[r2SCAN] yttrium magnesium oxide (YMg2O3) (space group Immm): shear modulus μ = 85 GPa, Young's modulus of elasticity = 214 GPa
[r2SCAN] Nb4Fe4Si7 (space group I4/mmm): shear modulus μ = 128 GPa, Young's modulus of elasticity = 315 GPa
[r2SCAN+rVV10] S1 Te1 Zn2 (space group Cm): shear modulus μ = 30 GPa, Young's modulus of elasticity = 77 GPa
[LDA] intermetallic La4Pd3Cu (space group Pmm2): shear modulus μ = 17 GPa, Young's modulus of elasticity = 47 GPa
[r2SCAN] K2SrZn2O4 (space group Pnna): shear modulus μ = 28 GPa, Young's modulus of elasticity = 74 GPa
[r2SCAN] intermetallic La2IrGa (space group Amm2): shear modulus μ = 15 GPa, Young's modulus of elasticity = 43 GPa
[r2SCAN+rVV10] zirconium titanium germanide (ZrTi2Ge) (space group P4_2/n): shear modulus μ = 63 GPa, Young's modulus of elasticity = 160 GPa
[r2SCAN+U] iron titanium oxide (Fe7Ti3O15) (space group Cc): shear modulus μ = 78 GPa, Young's modulus of elasticity = 206 GPa
[r2SCAN] scheelite-type RbIO4: shear modulus μ = 11 GPa, Young's modulus of elasticity = 28 GPa
[r2SCAN+U] Mn1 N2 O6 (space group Pa-3): shear modulus μ = 10 GPa, Young's modulus of elasticity = 28 GPa
[PBEsol] molybdenum gallium carbide (Mo2Ga2C) (space group P6_3/mmc): shear modulus μ = 92 GPa, Young's modulus of elasticity = 233 GPa
[r2SCAN] intermetallic Ta6V7 (space group R-3m): shear modulus μ = 55 GPa, Young's modulus of elasticity = 151 GPa
[r2SCAN] Sc5BSe4 (space group C2/m): shear modulus μ = 59 GPa, Young's modulus of elasticity = 144 GPa
[r2SCAN+rVV10] Sr2Au3Hg (space group Cm): shear modulus μ = 20 GPa, Young's modulus of elasticity = 55 GPa
[r2SCAN+rVV10] bismuth indium telluride (BiInTe) (space group Pbam): shear modulus μ = 12 GPa, Young's modulus of elasticity = 30 GPa
[r2SCAN+rVV10] YZnPO (space group P4/nmm): shear modulus μ = 44 GPa, Young's modulus of elasticity = 114 GPa
[r2SCAN+U] Lu2V2O7 (space group P-1): shear modulus μ = 44 GPa, Young's modulus of elasticity = 118 GPa
[r2SCAN+rVV10] Ba1 Cd1 F1 P1 (space group P4/nmm): shear modulus μ = 31 GPa, Young's modulus of elasticity = 79 GPa
[r2SCAN] Al2 O5 Si1 (space group Cmcm): shear modulus μ = 129 GPa, Young's modulus of elasticity = 327 GPa; vs experiment: Al2 O5 Si1 (sillimanite, Pnma): shear modulus = 91.5 GPa (298 K, Voigt-Reuss-Hill average), Young's modulus = 236 GPa (single crystal, isotropic average)
[LDA] Heusler Au2HfIn: shear modulus μ = 29 GPa, Young's modulus of elasticity = 81 GPa
[r2SCAN+rVV10] spinel MgRh2O4 (space group Fd-3m): shear modulus μ = 56 GPa, Young's modulus of elasticity = 152 GPa
[r2SCAN] CaRh2O4 (space group Pnma): shear modulus μ = 88 GPa, Young's modulus of elasticity = 230 GPa
[r2SCAN+rVV10] CsAsSe3 (space group P21): shear modulus μ = 9 GPa, Young's modulus of elasticity = 23 GPa
[r2SCAN+rVV10] Mg2 P2 Se6 (space group R-3): shear modulus μ = 18 GPa, Young's modulus of elasticity = 45 GPa